crystal  symmetry  case  method  remark  result  experiment
USbAsO6  -  sheet, +3% biaxial strain in its plane  HISS  -  theoretical smallest direct gap 4.588 eV  -
Cs3RbOCl2  Immm  -  DFT-HSE06  -  theoretical smallest direct gap 1.730 eV  -
CdSiP2  I-42d  -  DFT-PBEsol  -  theoretical smallest direct gap 1.240 eV  smallest direct gap = 2.71 eV (chalcopyrite, 90 K, thermoreflectance)
Sc₂CS  #115  -  HISS  doubtful  theoretical smallest direct gap 1.049 eV  -
GeO₂  #12  -  DFT-HSE06  -  theoretical smallest direct gap 4.332 eV  GeO2 (rutile, P42/mnm): band gap = 4.68 eV
La3Li3Bi4  I-43d  -  DFT-r2SCAN  -  theoretical smallest direct gap 0.503 eV  -
Ba₂LaTaO₆  #148  -0.75% uniaxial strain along [1-100]  DFT-HSE06  -  theoretical smallest direct gap 5.207 eV; energy relative to the unstrained cell -0.582 meV/atom; uniaxial stress, positive in tension 0.165 GPa  -
PbTiAs₂O₈  #147  on the lattice of BaTiAs2O8  DFT-HSE06  -  theoretical smallest direct gap 4.488 eV; median energy of the optical transitions 7.903 eV  -